DFT results

the silver aluminium sulfide (010) surface in No. 33 (7.9 Å film) was studied in PET-MAD-S 1.6 (machine-learned potential), where its surface energy equals 0.52 J/m².

Within HSE06, the Ca3AgIn2 (110) surface in No. 123 (5.2 Å film) (remark: doubtful: it includes the strain energy of another functional's geometry) is found to have a surface energy of 0.60 J/m².

Within LDA, the TaRhCoZn (110) surface in No. 216 (8.5 Å film) (remark: doubtful: it includes the strain energy of another functional's geometry) is found to have a surface energy of 2.59 J/m².

The (010) surface of V5Ni in Cmmm (18.1 Å film) was studied in MEAM (force field), where its surface energy equals 2.24 J/m².